CeCs3Er3Se8 (R-3m) was studied in r2SCAN+rVV10, where its V/N equals 33.3 Å3/atom.